Calculated properties

Q: What does r2SCAN give for Ta2Pd3Pt2 (C2/m)?
A: The mean Bader effective charge Q<sub>B</sub> of Ta is 1.67 e, the mean Bader effective charge Q<sub>B</sub> of Pd is -0.48 e and the mean Bader effective charge Q<sub>B</sub> of Pt is -0.95 e.

Task: estimate the r2SCAN result for NpO(AsO4) (C2/c).
Answer: electron effective mass along [001] 2.1 m_e and effective electron mass along a* 7.8 m_e

Q: What does r2SCAN give for monoclinic Na<sub>2</sub>AgP<sub>2</sub>O<sub>7</sub> (#15)?
A: The distance to the convex hull is 0.0 meV per atom, the E<sub>coh</sub> per atom is 4.70 eV atom⁻¹ and the crystallographic density D<sub>x</sub> is 3.40 g/cm3.

Task: estimate the r2SCAN result for monoclinic Sc<sub>3</sub>Zn<sub>7</sub>Ga<sub>4</sub> (#12).
Answer: ρλ along the worst axis 32.2 ×10⁻¹⁶ Ω m²